Simulation summary

| Formula | Symmetry | System | Method | Near-Fermi-level density of states (DOS, window half-width ≈ 0.4 eV) [states/eV per atom] |
|---|---|---|---|---|
| MoW2Ta2Si10 | Fmm2 | substitutional vanadium on the Ta site (site 1 of 2), 1 in 6 | GGA-PBEsol | 0.232 |